crystal	symmetry	case	functional	remark	result
tetragonal Cu5Ag	P4/mmm	neutral vacant copper site (site 1 of 3), cell size N_atoms = 54	DFT (PBEsol)	-	DOS within ~0.4 eV of EF 0.300 states/eV per atom
1T'-TaTe2	C2/m	I substituting for Te (site 2 of 3), 1 in 18	r2SCAN+D3(BJ)	doubtful: the cells may differ in a second way, such as a distortion that only some of them made, so their differences needn't come from the stated change	DOS within ~0.4 eV of EF 0.355 states/eV per atom
monoclinic NiMo9Si6	C2	neutral silicon-on-molybdenum antisite (15-fold site), cell size N_atoms = 32	DFT-LDA	-	DOS within ~0.4 eV of EF 0.620 states/eV per atom
Mg2In3	R-3m	neutral In-on-Mg antisite, 35-atom cell	DFT (PBEsol)	doubtful: it relaxed to a cell whose proportions differ from the given one's by over 8%	DOS within ~0.4 eV of EF 0.394 states/eV per atom
CoGa2	Fm-3m	-	r2SCAN meta-GGA	-	DOS within ~0.4 eV of EF 0.601 states/eV per atom
tetragonal Pt2YMg4	P42/mnm	neutral vacant platinum site, cell size N_atoms = 28	HSE06 hybrid DFT	-	DOS within ~0.4 eV of EF 0.457 states/eV per atom
monoclinic CdFe2Mn2Ta	C2	-	HSE06 hybrid DFT	-	DOS within ~0.4 eV of EF 0.455 states/eV per atom; spin polarization around the Fermi energy -19.15 %; maximum site-projected spin moment 3.322 μ_B
TiB	Pnma	O substituting for B, 1 in 16	DFT-LDA	-	DOS within ~0.4 eV of EF 0.535 states/eV per atom
monoclinic MoTa2Zr2C5	C2/m	nitrogen on the carbon site (next to 6 Ta), 1 out of 15	r2SCAN+SOC	-	DOS within ~0.4 eV of EF 0.234 states/eV per atom
hexagonal SnAu2Ba2As	P-6m2	neutral vacant barium site, cell size N_atoms = 24	HSE06 hybrid DFT	-	DOS within ~0.4 eV of EF 0.416 states/eV per atom
Nb8Pd	I4/mmm	-	DFT (PBEsol)	-	DOS within ~0.4 eV of EF 0.899 states/eV per atom
Mn2Ga3	P4/m	Pb substituting for Ga (next to 8 Ga and 4 Mn), 1 in 18	DFT-LDA	-	DOS within ~0.4 eV of EF 0.642 states/eV per atom; spin polarization around the Fermi energy -12.47 %; net spin magnetic moment per cell 31.77 μ_B; maximum site-projected spin moment 2.811 μ_B
monoclinic SnGe11	Pm	neutral vacant germanium site (site 5 of 11), cell size N_atoms = 24	HSE06 hybrid DFT	-	DOS within ~0.4 eV of EF 0.130 states/eV per atom
Hf2ZrSnSe8	P2/m	neutral Li interstitial, 24-atom cell	optB88-vdW	-	DOS within ~0.4 eV of EF 0.193 states/eV per atom
rhombohedral Sc2PBi	R-3m	neutral hydrogen interstitial defect, cell size N_atoms = 28	r2SCAN meta-GGA	-	DOS within ~0.4 eV of EF 0.316 states/eV per atom
orthorhombic Ti2CaO4	Cmcm	-	r2SCAN+D3(BJ)+SOC	-	DOS within ~0.4 eV of EF 0.409 states/eV per atom
cubic Cu16Rh4Ti3Ta	P-43m	-	r2SCAN meta-GGA	-	DOS within ~0.4 eV of EF 0.570 states/eV per atom; energy of mixing ΔE_mix (reference states: TaRhCu4 and TiRhCu4, both in space group F-43m) -1.369 meV per atom
trigonal AgBa2	P31m	zinc on the silver site (site 1 of 2), 1 out of 9	DFT (PBEsol)	-	DOS within ~0.4 eV of EF 1.161 states/eV per atom
cubic BiSnIn	F-43m	mercury on the indium site, 1 out of 8	r2SCAN meta-GGA	-	DOS within ~0.4 eV of EF 0.434 states/eV per atom
tetragonal Nb5Se4	I4/m	platinum on the niobium site (12-fold site), x_Pt = 20%	HSE06 hybrid DFT	-	DOS within ~0.4 eV of EF 0.405 states/eV per atom
monoclinic GeSiCSn	Pm	neutral vacant germanium site (next to 3 Si and 1 Sn), cell size N_atoms = 32	HSE06 hybrid DFT	-	DOS within ~0.4 eV of EF 0.092 states/eV per atom
cubic PtIrGe	F-43m	-	HSE06 hybrid DFT	-	DOS within ~0.4 eV of EF 0.271 states/eV per atom
orthorhombic Zn2EuSi2	Fmmm	-	r2SCAN meta-GGA	-	DOS within ~0.4 eV of EF 0.427 states/eV per atom; spin polarization around the Fermi energy 54.34 %; maximum site-projected spin moment 6.482 μ_B
triclinic W2Sc2C3	P-1	tantalum on the tungsten site, 1 out of 10	MS1	-	DOS within ~0.4 eV of EF 0.319 states/eV per atom